Crystal & Symmetry & System & Functional & Result \\
\hline
Ti$_3$Mg$_2$ & R$\bar{3}$m, No. 166 & - & LDA+SOC & electronic density of states near the Fermi level (within about 0.2 eV) 1.563 states/eV per atom; largest on-site spin moment 0.639 μB; max. abs. orbital moment on a single atom 0.013 μB \\
ScRuCoP$_2$ & I$\bar{4}$m2, No. 119 & - & DFT-PBEsol & ρλ perpendicular to the c-axis 16.09 10⁻¹⁶ Ω m²; ρλ product along [001] 9.399 10⁻¹⁶ Ω m²; Poisson's ratio ν$_H$ in the Hill approximation 0.286; aggregate compressional wave velocity V$_P$ 7.086 km s⁻¹; polycrystalline transverse sound velocity 3.881 km s⁻¹; Debye temperature Θ$_D$ from the average sound velocity 542.3 K \\
TiWP & Pmmn, No. 59 & - & DFT-PBEsol & frequency of the lowest Γ-point optical mode (negative values denote imaginary frequencies) 74.85 cm-1; electron-phonon coupling parameter 0.712; electron mean free path at 300 K 2.640 nm \\
Co2AgAl & P3m1 & -1% uniaxial strain along [1-100] & SevenNet-l3i5 (machine-learned potential) & frequency of the lowest Γ-point optical mode (negative values denote imaginary frequencies) 57.02 cm-1 \\
ordered Mg$_{0.25}$Cd$_{0.75}$Se$_{0.25}$Te$_{0.75}$ & Pmm2, No. 25 & uniaxially strained by +1% along [010] & PET-MAD-S 1.6 (machine-learned potential) & energy relative to the unstrained structure 0.365 meV per atom; applied uniaxial stress (σ > 0 for tension) 0.350 GPa \\
HfCuGa & P$\bar{6}$m2, No. 187 & - & hybrid DFT (HSE06) & calculated band-gap energy 0.0 eV \\
LuOH & R-3m & - & MACE-MPA-0 (machine-learned potential) & ΔH$_f$ -2.4 eV atom⁻¹ \\
ordered In$_{0.2}$Al$_{0.8}$P$_{0.6}$Sb$_{0.4}$ & R3m, No. 160 & - & DFT-PBEsol & frequency of the lowest Γ-point optical mode (negative values denote imaginary frequencies) 37.38 cm-1; average lattice thermal conductivity at 300 K 17.45 W/m-K; basal-plane (⊥ c) lattice thermal conductivity at T = 300 K 21.57 W/m-K; average κ$_L$ at 300 K (isotopically pure) 17.57 W/m-K \\
Tl2Pb2S3 & C2/m & +2% biaxial strain in the (001) plane & r²SCAN+rVV10 & energy relative to the unstrained structure 4.640 meV per atom; direction-averaged in-plane stress σ$_{ip}$ (positive for tension) 1.338 GPa \\
CaBe$_2$P$_2$ & P$\bar{3}$m1, No. 164 & - & TPSS & calculated lowest direct band-gap energy E$_{dir}$ 1.578 eV \\
CdZn3Se2Te2 & Cm & - & hybrid DFT (HSE06) & frequency of the lowest Γ-point optical mode (negative values denote imaginary frequencies) 40.65 cm-1 \\
Hf$_2$NbSb & P4/mmm, No. 123 & - & PBEsol+DMFT & highest long-lived on-site d-electron moment in the paramagnetic (PM) phase 0.102 μB; largest instantaneous d-electron local moment 1.700 μB; quasiparticle mass enhancement factor m*/m$_b$ 1.052 \\